r²SCAN+rVV10 gives CuAuTe (C2/m) a mean atoms-in-molecules (AIM) basin volume for Cu of 12.1 Å³, a mean atoms-in-molecules (AIM) basin volume for Au of 21.0 Å³ and a mean atoms-in-molecules (AIM) basin volume for Te of 31.2 Å³. r²SCAN+U predicts that CrP2O6 (C2/c) has an electron DOS mass mde of 18 mₑ, a CB effective density of states at 300 K of 1.9e+21 per cm³, an energy offset of the next same-spin conduction band of 0.00 eV, a valence-band hole effective mass of 22 mₑ, a hole DOS effective mass of 17 mₑ and a valence band effective density of states Nv at 300 K of 1.7e+21 per cm³.